At the r²SCAN level, Zn3Ti2N4 in P21/c shows a mean atomic volume of 12.1 Å3/atom.
According to r²SCAN, Th2ScCPO2 in #160 has an E_f of -2.32 eV atom⁻¹.
According to PBEsol, Zr2Mn3Si in #194 (remark: the magnetic order is undecided) has a largest site-resolved magnetic moment of 0.72 Bohr magnetons, a magnetic polarization J of 0.00 T, an absolute value of the spin polarization at E_F of 0.00 % and an energy gain of the FM state over the most stable alternative spin configuration of -1 meV per magnetic atom.
At the r²SCAN level, Fe6Co2Al in #148 shows a compression modulus of 180 GPa.
At the r²SCAN+rVV10 level, MgAuInSe2 in #164 shows a magnetic moment per atom of 0.00 μB/atom.
At the r²SCAN+rVV10 level, the monoclinic TlGaSe2 (112) surface in #15 (remark: perhaps lowered by a distortion) shows a surface energy γ of 0.38 J/m2.
According to r²SCAN+U, YPtCrO5 in #139 has an E_f of -2.06 eV atom⁻¹.
At the r²SCAN level, Be2AlO2N in #36 shows an E_f of -2.43 eV atom⁻¹.
At the r²SCAN level, AgGeF3 in Pnma shows a magnetic moment per atom of 0.00 μB/atom.
According to r²SCAN, the orthorhombic MnCoSi (112) surface in #62 has a surface energy γ of 2.07 J/m2.
At the r²SCAN level, Pd7Pt6Cu19 in #123 shows a D_calc of 12.43 g/cm³, a formation energy with respect to competing phases of 11 meV per atom, an E_coh per atom of 4.41 eV atom⁻¹ and a total DOS at the Fermi energy of 0.40 per eV per atom.
At the r²SCAN level, Fe6H in P4/nmm shows a D_calc of 7.69 g/cm³, a formation energy with respect to competing phases of 17 meV per atom, an E_coh per atom of 4.32 eV atom⁻¹ and a total DOS at the Fermi energy of 0.58 per eV per atom.
According to r²SCAN, K3Fe2Co4As6 in C2/m has a rigidity modulus of 26 GPa and a Young's modulus of 64 GPa.
According to r²SCAN+rVV10, NaCdBi in P4/nmm has an E_f of -0.32 eV atom⁻¹.
According to r²SCAN+rVV10, Zn2OSe in #14 has a D_calc of 5.44 g/cm³, a formation energy with respect to competing phases of 70 meV per atom and an E_coh per atom of 3.41 eV atom⁻¹.
According to r²SCAN, a (10-10)-oriented surface of Li3WO4(OH) in #186 has a surface energy γ of 0.34 J/m2.